- dittmarite-type KH₂MnPO₅: mTASK (remark: not the ground state; doubtful) hole effective mass mh* harmonically averaged over directions 2.199 mₑ
- SnGe₂SiTe₅S₃ [P1]: DFT (r2SCAN) (remark: doubtful) hole effective mass mh* harmonically averaged over directions 0.867 mₑ
- ScGaAl8N10 [C2/m]: hybrid DFT (HSE06) hole effective mass mh* harmonically averaged over directions 0.561 mₑ, energy of mixing ΔE_mix (reference states: GaAl₄N₅ and ScAl₄N₅, both in space group Immm) -6.242 meV atom⁻¹
- Ge3S2I2 [C2/m], sheet, 2 layers: rVV10 (remark: doubtful) hole effective mass mh* harmonically averaged over directions 0.238 mₑ
- HfTeHI [R3m], atomically thin sheet, thickness of 2 layers: r²SCAN+D3(BJ) hole effective mass mh* harmonically averaged over directions 0.670 mₑ
- ZnTe [R3̄m]: HSE06+D3 hole effective mass mh* harmonically averaged over directions 0.338 mₑ; vs observed: ZnTe (phase not stated): hole mass 0.6 m_e (weighted average)
- Hf₂ZrSn₂S₁₀ [Cm]: r²SCAN+D3(BJ) hole effective mass mh* harmonically averaged over directions 0.836 mₑ
- Ta₅VN₁₀ [Amm2]: rMS-RPBEl hole effective mass mh* harmonically averaged over directions 0.496 mₑ
- Mg₂ZnCd₃SeSTe₄ [Cm]: DFT (r2SCAN) hole effective mass mh* harmonically averaged over directions 0.331 mₑ, energy of mixing ΔE_mix (reference states: Mg₃Cd₃SeSTe₄ and Zn₃Cd₃SeSTe₄, both in space group Cm) -1.867 meV atom⁻¹
- Ga₄TeSeS₂ [Cm]: r²SCAN+D3(BJ) hole effective mass mh* harmonically averaged over directions 0.422 mₑ, median ħω of optical transitions 5.158 eV
- KVCl6 [Imm2]: DFT (PBEsol) (remark: doubtful) hole effective mass mh* harmonically averaged over directions 1.504 mₑ
- CrPS3Te [C2/m], sheet, 1 layer: r²SCAN+rVV10 hole effective mass mh* harmonically averaged over directions 1.603 mₑ, largest on-site spin moment 2.888 μ_B
- TlHBr₂ [I4/mcm]: DFT (r2SCAN) hole effective mass mh* harmonically averaged over directions 0.601 mₑ
- ScIn₂AlN₄ [I4̄]: MS0 (remark: doubtful) hole effective mass mh* harmonically averaged over directions 3.754 mₑ
- InSiS₃ [P3̄1m]: rev-vdW-DF2 hole effective mass mh* harmonically averaged over directions 1.399 mₑ, Hill-averaged shear modulus GH 19.34 GPa, VRH Young's modulus 48.92 GPa, C11 116.8 GPa, C12 35.69 GPa, C13 9.21 GPa
- RhTeBr [C2/m], atomically thin sheet, thickness of 2 layers: rVV10 hole effective mass mh* harmonically averaged over directions 1.270 mₑ